Simulation summary

r2SCAN meta-GGA run on near-interfacial V_O defect with one H atom added, a-HfO2 on a-InGaZnO4, depth in a-InGaZnO4 = 2.0 Å, relative to interface 2 (remark: one site in one model; a nearby site is lower; a lower state of another sort isn't counted; a lower structure may be missing; the passivant doesn't stay bonded at the defect; includes a wider rearrangement of the stack; its depth differs with its charge; not checked against measurements) finished: binding energy relative to interstitial H 5.8 Å into amorphous InGaZnO4, bound positive, Fermi level at the amorphous InGaZnO4 valence band edge = -0.41 eV, binding energy versus interstitial H 5.8 Å into amorphous InGaZnO4, positive if bound, EF at the center of the a-InGaZnO4 band gap = -0.41 eV, EB, positive when bound, relative to interstitial H 5.8 Å deep in amorphous InGaZnO4, EF = E_CBM of amorphous InGaZnO4 = -0.41 eV